DFT results

MgLa2Co2 (Cmmm, orthorhombic), +1.2% axial strain in the [001] direction by PBEsol → maximum first-shell Mg–neighbour separation r_max 3.034 Å, mean ε_trans -0.433 %
Mg2GeSiO6 (Cc, monoclinic), -1.2% axial strain in the [001] direction by r2SCAN → maximum first-shell Mg–neighbour separation r_max 2.373 Å, mean ε_trans 0.252 %
Mg3CdF8 (Cmmm, orthorhombic) by PBEsol → maximum first-shell Mg–neighbour separation r_max 2.046 Å
MgZn5S6 (C222), -3% uniaxial strain along [001] by r2SCAN → maximum first-shell Mg–neighbour separation r_max 2.416 Å, mean ε_trans 1.181 %